First-principles data

| crystal | method | r.m.s. velocity on the Fermi surface [10⁵ m/s] | ωp,a [eV] | intraband plasma frequency for b-axis polarisation [eV] | unscreened plasma frequency along c [eV] |
|---|---|---|---|---|---|
| CsCl-type nickel beryllide | r2SCAN | 4.91 | 6.59 | 6.59 | 6.59 |